DFT results

## reaction Rh(EtCp)(chd)* → Rh(chd)* + (EtCp)* on Rh(211), chd: 1,3-cyclohexadiene
harmonic transition-state theory on rev-vdW-DF2 results
remark: this method missed its lab check on barriers; DFT didn't follow the whole path; the saddle is mainly another motion than the bond's breaking
200 °C forward rate constant, log10(k/s⁻¹): 11.6
300 °C forward rate constant, log10(k/s⁻¹): 11.9
400 °C forward rate constant, log10(k/s⁻¹): 12.1
log10 of the reverse reaction rate per site in s⁻¹ at unit coverages and 300 °C: -2.0
log10 of the probability of reaction per surface impingement from the gas at 300 °C: 0.0

## reaction Ru(dmpd)* → Ru* + dmpd* on Ru(0001), dmpd: 2,4-dimethylpentadienyl
harmonic transition-state theory on RPBE//rev-vdW-DF2 results
remark: the barrier may be too low, as DFT didn't follow the whole path
200 °C forward rate constant, log10(k/s⁻¹): 0.2
300 °C forward rate constant, log10(k/s⁻¹): 2.2
400 °C forward rate constant, log10(k/s⁻¹): 3.7
log10 of the reverse reaction rate per site in s⁻¹ at unit coverages and 300 °C: 2.4

## bond-breaking step MoO2Cl2* → MoO2Cl* + chlorine adatom on molybdenum (110) with a preadsorbed NH density of 10.7 nm⁻², lateral cell area: 1.12 nm²
harmonic transition-state theory on RPBE//rev-vdW-DF2 results
remark: the layer rearranges into a higher form than its reference, and a lower one may exist; only an estimate, as no saddle converged; may be too fast, as any rise to the separated fragments isn't counted
200 °C forward rate constant, log10(k/s⁻¹): 6.0
300 °C forward rate constant, log10(k/s⁻¹): 7.3
400 °C forward rate constant, log10(k/s⁻¹): 8.2
common logarithm of the reaction probability per surface collision from the gas phase at 300 °C, layer blocking not included: -7.8

## bond scission of adsorbed CH3C(O)O that gives CH2C(O)O* and H* on iridium (211)
harmonic transition-state theory on optB88-vdW//rev-vdW-DF2 results
remark: the same calculation in rev-vdW-DF2 missed its lab check on barriers
200 °C forward rate constant, log10(k/s⁻¹): -2.7
300 °C forward rate constant, log10(k/s⁻¹): -0.2
400 °C forward rate constant, log10(k/s⁻¹): 1.6
log10 of the reverse reaction rate per site in s⁻¹ at unit coverages and 300 °C: 3.2

## SiIN(C(CH3)(NCH3))(CH3)* → SiN(C(CH3)(NCH3))(CH3)* + I* on the Ru/Si-terminated (110) surface of CsCl-type RuSi
harmonic transition-state theory on RPBE//rev-vdW-DF2 results
remark: the surface itself rearranges
200 °C forward rate constant, log10(k/s⁻¹): 8.2
300 °C forward rate constant, log10(k/s⁻¹): 8.9
400 °C forward rate constant, log10(k/s⁻¹): 9.4
log10 of the reverse reaction rate per site in s⁻¹ at unit coverages and 300 °C: 10.7

## CHNH(a) → CH(a) + NH(a) on the Si-terminated (111) surface of TiSi2 with the C54 structure
harmonic transition-state theory on r²SCAN+rVV10//rev-vdW-DF2 results
remark: the same calculation in rev-vdW-DF2 missed its lab check on barriers; the surface itself rearranges
200 °C forward rate constant, log10(k/s⁻¹): 2.8
300 °C forward rate constant, log10(k/s⁻¹): 4.6
400 °C forward rate constant, log10(k/s⁻¹): 5.9
log10 of the reverse reaction rate per site in s⁻¹ at unit coverages and 300 °C: 0.2

## decomposition of adsorbed MoF4 to adsorbed MoF3 and adsorbed F on the silicon-terminated (10-11) face of hexagonal MoSi2
harmonic transition-state theory on RPBE//rev-vdW-DF2 results
remark: the surface itself rearranges
200 °C forward rate constant, log10(k/s⁻¹): 13.0
300 °C forward rate constant, log10(k/s⁻¹): 13.1
400 °C forward rate constant, log10(k/s⁻¹): 13.1

## reaction SiF4(a) → SiF3(a) + F(a) on δ-Ni2Si(100), Ni termination, b < a < c axis convention
harmonic transition-state theory on r²SCAN+rVV10//rev-vdW-DF2 results
remark: the same calculation in rev-vdW-DF2 missed its lab check on barriers
200 °C forward rate constant, log10(k/s⁻¹): 2.5
300 °C forward rate constant, log10(k/s⁻¹): 4.1
400 °C forward rate constant, log10(k/s⁻¹): 5.3
log10 of the reverse reaction rate per site in s⁻¹ at unit coverages and 300 °C: 3.2
log10 of the probability of reaction per surface impingement from the gas at 300 °C: -7.5

## the reaction Al(EtCp)Cl2* → Al(EtCp)Cl* + Cl* on Al/Co-terminated CoAl(110)
harmonic transition-state theory on r²SCAN+rVV10//rev-vdW-DF2 results
remark: the same calculation in rev-vdW-DF2 missed its lab check on barriers; the slab's lower magnetic state isn't used
200 °C forward rate constant, log10(k/s⁻¹): 11.6
300 °C forward rate constant, log10(k/s⁻¹): 11.8
400 °C forward rate constant, log10(k/s⁻¹): 11.9
log10 of the reverse reaction rate per site in s⁻¹ at unit coverages and 300 °C: 9.8
log10 of the probability of reaction per surface impingement from the gas at 300 °C: 0.0